Simulation summary

r2SCAN+rVV10 run on MeOH adsorbed on a free monolayer of WS2, molecularly adsorbed at 0.72 per nm² finished: shortest nonbonded distance from adsorbate O to surface S = 3.24 Å, largest change in C-H bond length on adsorption = 0.007 Å, largest change in C-O bond length on adsorption = 0.002 Å, largest change in O-H bond length on adsorption = 0.001 Å
r2SCAN+rVV10 run on O2 adsorbed on monolayer MoS2 (freestanding), molecularly adsorbed at 0.72 per nm² finished: shortest nonbonded distance from adsorbate O to surface S = 3.50 Å, largest change in O-O bond length on adsorption = 0.001 Å